First-principles data

[r²SCAN] As2Te3 (arsenic(III) telluride) (P2_1/c, monoclinic): density-of-states mass of the electrons = 2.35 mₑ, electron mass in the lightest direction = 0.49 mₑ, electron mass in the heaviest direction = 1.06 mₑ, electrons' distance to the next band at their edge = 0.46 eV, density-of-states mass of the holes = 1.85 mₑ, hole mass in the lightest direction = 0.28 mₑ; vs experiment: electron mass 0.36 m_e (density-of-states), hole mass 0.5 m_e (monoclinic, density-of-states)
[r2SCAN+rVV10] ZnAsSe3 (R-3, rhombohedral): density-of-states mass of the electrons = 0.54 mₑ, electron mass in the lightest direction = 0.24 mₑ, electron mass in the heaviest direction = 2.77 mₑ, electrons' distance to the next band at their edge = 0.46 eV, density-of-states mass of the holes = 4.04 mₑ, hole mass in the lightest direction = 0.57 mₑ
[r2SCAN+rVV10] Cs2Sn2O3 (R-3m, rhombohedral): density-of-states mass of the electrons = 0.70 mₑ, electron mass in the lightest direction = 0.38 mₑ, electron mass in the heaviest direction = 0.61 mₑ, electrons' distance to the next band at their edge = 0.00 eV, density-of-states mass of the holes = 0.26 mₑ, hole mass in the lightest direction = 0.26 mₑ
[r2SCAN+rVV10] SiTe2 (silicon ditelluride) (I-42d, tetragonal): density-of-states mass of the electrons = 0.73 mₑ, electron mass in the lightest direction = 0.43 mₑ, electron mass in the heaviest direction = 0.55 mₑ, electrons' distance to the next band at their edge = 0.12 eV, density-of-states mass of the holes = 0.51 mₑ, hole mass in the lightest direction = 0.36 mₑ
[r2SCAN+D4] SmSI-type hafnium chloronitride: density-of-states mass of the electrons = 3.12 mₑ, electrons' least distance to the next band, among the states near their edge = 1.24 eV, electron mass in the lightest direction = 0.60 mₑ, electrons' distance to the next band at their edge = 1.27 eV, density-of-states mass of the holes = 1.30 mₑ, holes' least distance to the next band, among the states near their edge = 1.41 eV
[r²SCAN] KNbO2 (P6_3/mmc, hexagonal): density-of-states mass of the electrons = 3.41 mₑ, electron mass in the lightest direction = 0.49 mₑ, electrons' distance to the next band at their edge = 0.00 eV, density-of-states mass of the holes = 0.72 mₑ, hole mass in the lightest direction = 0.49 mₑ, hole mass in the heaviest direction = 1.84 mₑ
[r²SCAN] BaMn2Bi2 (I4/mmm, tetragonal): density-of-states mass of the electrons = 0.84 mₑ, electron mass in the lightest direction = 0.35 mₑ, electron mass in the heaviest direction = 0.75 mₑ, electrons' distance to the next band at their edge = 0.22 eV, density-of-states mass of the holes = 1.72 mₑ, hole mass in the lightest direction = 0.25 mₑ
[r2SCAN+rVV10] Cu3AsS4 (Pmn21): density-of-states mass of the electrons = 0.16 mₑ, electron mass in the lightest direction = 0.18 mₑ, electron mass in the heaviest direction = 0.26 mₑ, electrons' distance to the next band at their edge = 0.31 eV, density-of-states mass of the holes = 1.14 mₑ, hole mass in the lightest direction = 0.62 mₑ
[r2SCAN+rVV10] BaPb3S4 (Pm-3m, cubic): density-of-states mass of the electrons = 0.19 mₑ, electron mass in the lightest direction = 0.20 mₑ, electron mass in the heaviest direction = 0.20 mₑ, electrons' distance to the next band at their edge = 0.35 eV, density-of-states mass of the holes = 0.40 mₑ, hole mass in the lightest direction = 0.21 mₑ
[r2SCAN+D4] SiI2 (R-3m): density-of-states mass of the electrons = 0.48 mₑ, electrons' least distance to the next band, among the states near their edge = 0.37 eV, electron mass in the lightest direction = 0.25 mₑ, electron mass in the heaviest direction = 2.25 mₑ, electrons' distance to the next band at their edge = 0.47 eV, density-of-states mass of the holes = 3.43 mₑ
[r²SCAN] BaSb2O4 (P21/m): density-of-states mass of the electrons = 1.77 mₑ, electron mass in the lightest direction = 0.79 mₑ, electron mass in the heaviest direction = 6.22 mₑ, electrons' distance to the next band at their edge = 0.46 eV, density-of-states mass of the holes = 6.20 mₑ, hole mass in the lightest direction = 0.62 mₑ
[r²SCAN] HgGe(BO3)2 (R-3, rhombohedral): density-of-states mass of the electrons = 0.50 mₑ, electron mass in the lightest direction = 0.44 mₑ, electron mass in the heaviest direction = 0.70 mₑ, electrons' distance to the next band at their edge = 3.36 eV, density-of-states mass of the holes = 6.84 mₑ, hole mass in the lightest direction = 1.56 mₑ
[r2SCAN+rVV10] RbLiSn2O3 (R-3c, rhombohedral): density-of-states mass of the electrons = 3.00 mₑ, electron mass in the lightest direction = 0.55 mₑ, electron mass in the heaviest direction = 0.87 mₑ, electrons' distance to the next band at their edge = 0.70 eV, density-of-states mass of the holes = 0.47 mₑ, hole mass in the lightest direction = 0.35 mₑ
[r2SCAN+rVV10] La2GeI2 (P-3m1, trigonal): density-of-states mass of the electrons = 1.22 mₑ, electron mass in the lightest direction = 0.31 mₑ, electron mass in the heaviest direction = 1.20 mₑ, electrons' distance to the next band at their edge = 1.83 eV, density-of-states mass of the holes = 6.72 mₑ, hole mass in the lightest direction = 0.86 mₑ
[r2SCAN+rVV10] wurtz-stannite Li2CdSnS4: density-of-states mass of the electrons = 0.29 mₑ, electron mass in the lightest direction = 0.24 mₑ, electron mass in the heaviest direction = 0.35 mₑ, electrons' distance to the next band at their edge = 0.65 eV, density-of-states mass of the holes = 2.22 mₑ, hole mass in the lightest direction = 1.27 mₑ
[r2SCAN+rVV10] BaHfS3 (Pnma): density-of-states mass of the electrons = 0.47 mₑ, electron mass in the lightest direction = 0.25 mₑ, electron mass in the heaviest direction = 0.57 mₑ, electrons' distance to the next band at their edge = 0.07 eV, density-of-states mass of the holes = 1.96 mₑ, hole mass in the lightest direction = 1.38 mₑ
[r2SCAN+D4] GaTeI (P2_1/c, monoclinic): density-of-states mass of the electrons = 0.95 mₑ, electrons' least distance to the next band, among the states near their edge = 0.00 eV, electron mass in the lightest direction = 0.47 mₑ, electron mass in the heaviest direction = 2.06 mₑ, electrons' distance to the next band at their edge = 0.42 eV, density-of-states mass of the holes = 1.90 mₑ
[r²SCAN] TlBiMo2O8 (Pccm, orthorhombic): density-of-states mass of the electrons = 1.70 mₑ, electron mass in the lightest direction = 0.34 mₑ, electron mass in the heaviest direction = 5.02 mₑ, electrons' distance to the next band at their edge = 0.72 eV, density-of-states mass of the holes = 1.41 mₑ, hole mass in the lightest direction = 0.38 mₑ
[r2SCAN+rVV10] CaMn2Bi2 (P-3m1, trigonal): density-of-states mass of the electrons = 3.01 mₑ, electron mass in the lightest direction = 0.75 mₑ, electron mass in the heaviest direction = 2.09 mₑ, electrons' distance to the next band at their edge = 0.75 eV, density-of-states mass of the holes = 0.74 mₑ, hole mass in the lightest direction = 0.29 mₑ
[r2SCAN+rVV10] SrCa2MgSi2 (Pmc2_1, orthorhombic): density-of-states mass of the electrons = 1.16 mₑ, electron mass in the lightest direction = 0.36 mₑ, electron mass in the heaviest direction = 1.14 mₑ, electrons' distance to the next band at their edge = 0.57 eV, density-of-states mass of the holes = 0.70 mₑ, hole mass in the lightest direction = 0.20 mₑ
[r2SCAN+rVV10] Lu2MgSe4 (Fd-3m, cubic): density-of-states mass of the electrons = 0.38 mₑ, electron mass in the lightest direction = 0.40 mₑ, electron mass in the heaviest direction = 0.40 mₑ, electrons' distance to the next band at their edge = 0.54 eV, density-of-states mass of the holes = 2.05 mₑ, hole mass in the lightest direction = 0.89 mₑ
[r²SCAN] Ra2YPaO6 (Fm-3m, cubic): density-of-states mass of the electrons = 36.40 mₑ, electrons' distance to the next band at their edge = 0.82 eV, density-of-states mass of the holes = 13.39 mₑ, hole mass in the lightest direction = 1.17 mₑ, hole mass in the heaviest direction = 1.17 mₑ, holes' distance to the next band at their edge = 0.00 eV
[r2SCAN+rVV10] Ag2PtBr6 (R-3, rhombohedral): density-of-states mass of the electrons = 5.03 mₑ, electron mass in the lightest direction = 1.29 mₑ, electron mass in the heaviest direction = 1.90 mₑ, electrons' distance to the next band at their edge = 0.44 eV, density-of-states mass of the holes = 7.95 mₑ, hole mass in the lightest direction = 2.14 mₑ
[r2SCAN+rVV10] TlFeS2 (I-4m2, tetragonal): density-of-states mass of the electrons = 1.78 mₑ, electron mass in the lightest direction = 1.17 mₑ, electron mass in the heaviest direction = 7.38 mₑ, electrons' distance to the next band at their edge = 0.21 eV, density-of-states mass of the holes = 2.81 mₑ, hole mass in the lightest direction = 0.76 mₑ